compound & system & theory & remark & result \\
\hline
hydroxylated α-cristobalite SiO$_2$(101) surface with a single-silanol density of 4.9 OH/nm² & etch step (*NH)3SiF + HF(g) + HF(g) → (*NH)2SiF2 + *NH2 + HF(g) (HF breaking the Si-N back bond, with a second HF as the proton's relay; NH in place of three of the site's O neighbours), 1.63 nm² supercell & RPBE//r2SCAN+rVV10 & not checked against measurements; a proton is already shared or passed in the adsorbed state & co-adsorption energy of both molecules before reaction (negative if bound) -0.54 eV \\
β-phase Si$_3$N$_4$(0001) with 6.0 Si-H and 6.0 NH per square nanometre & etch step (*N)2(*NH)SiH + HF(g) + HF(g) → (*N)2SiHF···*NH2 + HF(g) (HF adding across the Si-N back bond (to *NH), with a second HF as the proton's relay), cell area 1.50 nm² & HSE06-D3(BJ)//r2SCAN+rVV10 with a ωB97M-V cluster correction & not checked against measurements & co-adsorption energy of both molecules before reaction (negative if bound) -0.86 eV; reaction energy (from the separated reactants to the separated products) 0.05 eV; reaction energy (from the separated reactants to the adsorbed products, before desorption) -0.44 eV; desorption energy of the gaseous product 0.49 eV \\
amorphous Si2N2O with 1.7 NH2, 3.4 OH and 3.4 NH per nm² & etch step (*NH)2(*O)SiF + HF(g) + HF(g) → (*NH)(*O)SiF2 + *NH2 + HF(g) (HF breaking the Si-N back bond, with a second HF as the proton's relay), at the Si that starts bonded to F at 1.59, O at 1.64, N at 1.69 and N at 1.71 Å, whose 1.71 Å bond breaks, 1.18 nm² cell & HSE06-D3(BJ)//r2SCAN+rVV10 & not checked against measurements; a proton is already shared or passed in the adsorbed state; one patch of a glass that a learned potential made; one site of one small amorphous model; the surface is metastable, as it has a lower form & co-adsorption energy of both molecules before reaction (negative if bound) -1.59 eV \\